[GGA-PBE] tetragonal InAlN2 (I-42d): calculated E_gap = 1.30 eV [measured: Al0.5In0.5N (alloy, wurtzite, P63mc): optical gap 2.56 eV (film, sputtered on sapphire, degenerate n-type 10^20-10^21 cm-3, Burstein-Moss shifted)]
[RPBE] rhombohedral GaAlSb2 (R3m), (11-20) surface plane, slab thickness = 6.6 Å (remark: doubtful: the gap is so narrow that the bands may be crossed or inverted): calculated E_gap = 0.11 eV
[GGA-PBE] hexagonal dihafnium sulfide (P6_3/mmc), (10-10) surface plane, slab thickness = 8.8 Å: calculated E_gap = 0.00 eV
[PBE+rVV10L] Fe8SnGeSi6 (R3): calculated E_gap = 0.00 eV
[HSE06@PBE] monoclinic In2TeSe (Cm): calculated E_gap = 0.86 eV
[HSE03] tetragonal YScN2 (P4/mmm), (110) surface plane, slab thickness = 9.5 Å: calculated E_gap = 0.93 eV
[HSE] 3C-SiC (F-43m): calculated E_gap = 2.28 eV [measured: band gap 2.39 eV (cubic, 300 K)]
[PBEsol+D3(BJ)] antimony trisulfide, isolated sheet: calculated E_gap = 1.28 eV